compound & symmetry & case & method & remark & result \\
\hline
IrSi & Pnma & slip by [100] on (010), between atomic planes 1.63 Å apart, axes b < a < c & LDA on r²SCAN geometries & not checked against measurements & unstable SFE with out-of-plane relaxation only 1758 mJ/m² \\
CdSe (cadmium(II) selenide) & P63mc & glide on (10-10) with slip vector 1/3[-12-10], interplanar spacing 2.51 Å at the slip plane & PBEsol on r²SCAN geometries & not checked against measurements & unstable SFE with out-of-plane relaxation only 492 mJ/m² \\
ZrC (zirconium(IV) carbide) & Fm-3m & glide on (111) with slip vector 1/6[-1-12] & PBEsol on r²SCAN geometries & not checked against measurements; the energy rises all the way to the end & unstable SFE with out-of-plane relaxation only 2788 mJ/m² \\
NiAl (nickel monoaluminide) & Pm-3m & glide on (110) with slip vector 1/2[1-11], ε_zz = −3% (z ∥ plane normal), enthalpy at the corresponding fixed σ_zz & LDA on r²SCAN geometries & not checked against measurements & γ_us (normal and lateral relaxation) 943 mJ/m² \\
CoAl & Pm-3m & slip by [001] on (110), under 2% compressive biaxial strain in the plane & r²SCAN & not checked against measurements & unstable SFE with out-of-plane relaxation only 2279 mJ/m²; fractional slip displacement at the energy maximum, relaxed only along the plane normal 0.5; maximum restoring stress, relaxation along the plane normal only 25.86 GPa \\
GaAs (gallium monoarsenide) & F-43m & glide on (111) with slip vector 1/2[1-10], cut through the narrowly spaced double layer, i.e. the glide set & PBEsol on r²SCAN geometries & not checked against measurements & unstable SFE with out-of-plane relaxation only 3351 mJ/m² \\
NiSi2 (nickel disilicide) & Fm-3m & glide on (111) with slip vector 1/2[1-10], interplanar spacing 1.55 Å at the slip plane & r²SCAN & not checked against measurements & unstable SFE with out-of-plane relaxation only 1018 mJ/m²; fractional slip displacement at the energy maximum, relaxed only along the plane normal 0.5; maximum restoring stress, relaxation along the plane normal only 12.82 GPa \\
CuAu & P4/mmm & glide on (111) with slip vector 1/2[1-10] & RPBE on r²SCAN geometries & not checked against measurements & unstable SFE with out-of-plane relaxation only 415 mJ/m² \\
AlP (aluminum monophosphide) & F-43m & glide on (110) with slip vector 1/2[1-10] & r²SCAN & not checked against measurements & unstable SFE with out-of-plane relaxation only 1791 mJ/m²; fractional slip displacement at the energy maximum, relaxed only along the plane normal 0.5; maximum restoring stress, relaxation along the plane normal only 15.33 GPa \\
SiC (carborundum) & P63mc & glide on (0001) with slip vector 1/3[-1100], 4H, glide-set plane, ε_zz = +3% (z along the plane normal, tension positive), enthalpy at the corresponding fixed σ_zz & r²SCAN & not checked against measurements & unstable SFE with out-of-plane relaxation only 2943 mJ/m²; fractional slip displacement at the energy maximum, relaxed only along the plane normal 0.5; maximum restoring stress, relaxation along the plane normal only 52.66 GPa; generalized stacking fault energy (GSFE) at the end of the slip path, relaxed only normal to the fault plane 14.2 mJ/m² \\
BN (boron nitride) & F-43m & glide on (111) with slip vector 1/2[1-10], shuffle-type slip plane & r²SCAN & not checked against measurements & unstable SFE with out-of-plane relaxation only 7524 mJ/m²; fractional slip displacement at the energy maximum, relaxed only along the plane normal 0.5; maximum restoring stress, relaxation along the plane normal only 95.94 GPa \\
BeO (beryllium monoxide) & P63mc & glide on (0001) with slip vector 1/3[2-1-10], shuffle-type slip plane & PBEsol on r²SCAN geometries & not checked against measurements & γ_us (normal and lateral relaxation) 2515 mJ/m² \\
Mo (molybdenum) & Im-3m & glide on (110) with slip vector 1/2[1-11] & RPBE on r²SCAN geometries & not checked against measurements & unstable SFE with out-of-plane relaxation only 1373 mJ/m² \\
Os (osmium) & P63/mmc & glide on (0001) with slip vector 1/3[2-1-10] & LDA on r²SCAN geometries & not checked against measurements & unstable SFE with out-of-plane relaxation only 2075 mJ/m² \\
GaN (gallium mononitride) & P63mc & glide on (0001) with slip vector 1/3[1-100], glide set, ε_∥ = −2% (biaxial, in the slip plane, tension positive) & r²SCAN & not checked against measurements & unstable SFE with out-of-plane relaxation only 2118 mJ/m²; fractional slip displacement at the energy maximum, relaxed only along the plane normal 0.5; maximum restoring stress, relaxation along the plane normal only 37.72 GPa; generalized stacking fault energy (GSFE) at the end of the slip path, relaxed only normal to the fault plane 46.0 mJ/m² \\
Sc (scandium) & P63/mmc & glide on (0001) with slip vector 1/3[2-1-10] & PBEsol on r²SCAN geometries & not checked against measurements & unstable SFE with out-of-plane relaxation only 437 mJ/m² \\
Ir & Fm-3m & slip by 1/6[11-2] on (111), under 3% tensile strain along the plane's normal, counting the work against that constant stress & r²SCAN & not checked against measurements & unstable SFE with out-of-plane relaxation only 576 mJ/m²; fractional slip displacement at the energy maximum, relaxed only along the plane normal 0.6; maximum restoring stress, relaxation along the plane normal only 10.10 GPa; generalized stacking fault energy (GSFE) at the end of the slip path, relaxed only normal to the fault plane 397 mJ/m² \\
ZnTe (zinc telluride) & F-43m & glide on (111) with slip vector 1/6[11-2], glide set, 3% tensile strain normal to the slip plane, including the work done against the constant normal stress & LDA on r²SCAN geometries & not checked against measurements & unstable SFE with out-of-plane relaxation only 637 mJ/m²; generalized stacking fault energy (GSFE) at the end of the slip path, relaxed only normal to the fault plane 21.5 mJ/m² \\
Ge (germanium) & Fd-3m & glide on (111) with slip vector 1/2[1-10], on the shuffle plane, 3% out-of-plane stretch, constant-stress work term included & PBEsol on r²SCAN geometries & not checked against measurements & γ_us (normal and lateral relaxation) 1079 mJ/m² \\
Re (rhenium) & P63/mmc & glide on (10-10) with slip vector 1/3[-12-10], 2% biaxial tensile strain in the plane & RPBE on r²SCAN geometries & not checked against measurements & unstable SFE with out-of-plane relaxation only 1089 mJ/m² \\
InAs (indium monoarsenide) & P63mc & glide on (0001) with slip vector 1/3[2-1-10], shuffle-type slip plane & PBEsol on r²SCAN geometries & not checked against measurements & unstable SFE with out-of-plane relaxation only 746 mJ/m² \\
GaP & F-43m & slip by 1/2[1-10] on (111), in the shuffle set, under 2% tensile biaxial strain in the plane & HSE06 on r²SCAN geometries & not checked against measurements & γ_us (normal and lateral relaxation) 1504 mJ/m² \\
Ru & P63/mmc & slip by 1/3[1-100] on (0001), under 2% tensile biaxial strain in the plane & PBEsol on r²SCAN geometries & not checked against measurements & unstable SFE with out-of-plane relaxation only 1062 mJ/m²; generalized stacking fault energy (GSFE) at the end of the slip path, relaxed only normal to the fault plane 727 mJ/m² \\
MgO (magnesium monoxide) & Fm-3m & glide on (110) with slip vector 1/2[1-10], 2% biaxial tensile strain in the plane & HSE06 on r²SCAN geometries & not checked against measurements & unstable SFE with out-of-plane relaxation only 887 mJ/m² \\
Pt (platinum) & Fm-3m & glide on (111) with slip vector 1/6[11-2], ε_zz = −3% (z ∥ plane normal), enthalpy at the corresponding fixed σ_zz & LDA on r²SCAN geometries & not checked against measurements & unstable SFE with out-of-plane relaxation only 460 mJ/m²; generalized stacking fault energy (GSFE) at the end of the slip path, relaxed only normal to the fault plane 421 mJ/m² \\
BAs (boron monoarsenide) & F-43m & glide on (111) with slip vector 1/2[1-10], on the shuffle plane, electron density n_e = 10×10²⁰ /cm³ (free carriers) & HSE06 on r²SCAN geometries & not checked against measurements & unstable SFE with out-of-plane relaxation only 2793 mJ/m² \\
ZnSe (zinc monoselenide) & F-43m & glide on (111) with slip vector 1/2[1-10], shuffle set, free-hole concentration of 2×10²⁰ cm⁻³ & PBEsol on r²SCAN geometries & not checked against measurements & unstable SFE with out-of-plane relaxation only 803 mJ/m² \\
C & Fd-3m & slip by 1/2[1-10] on (111), in the shuffle set, under 2% tensile biaxial strain in the plane & PBEsol on r²SCAN geometries & not checked against measurements & γ_us (normal and lateral relaxation) 8895 mJ/m² \\
CuBe & Pm-3m & slip along [001] on the (110) plane & r²SCAN & not checked against measurements & unstable SFE with out-of-plane relaxation only 1232 mJ/m²; fractional slip displacement at the energy maximum, relaxed only along the plane normal 0.5; maximum restoring stress, relaxation along the plane normal only 17.40 GPa \\
AlSb (aluminium antimonide) & F-43m & glide on (111) with slip vector 1/2[1-10], on the shuffle plane, electron density n_e = 2×10²⁰ /cm³ (free carriers) & HSE06 on r²SCAN geometries & not checked against measurements & unstable SFE with out-of-plane relaxation only 960 mJ/m² \\
CdTe (cadmium(II) telluride) & F-43m & glide on (111) with slip vector 1/2[1-10], shuffle set, free-hole concentration of 2×10²⁰ cm⁻³ & r²SCAN & not checked against measurements & γ_us (normal and lateral relaxation) 404 mJ/m²; fractional slip displacement at the energy maximum, with lateral as well as normal relaxation 0.5 \\
HfN (hafnium(III) nitride) & Fm-3m & glide on (110) with slip vector 1/2[1-10], ε_zz = −3% (z ∥ plane normal), enthalpy at the corresponding fixed σ_zz & RPBE on r²SCAN geometries & not checked against measurements & unstable SFE with out-of-plane relaxation only 1794 mJ/m² \\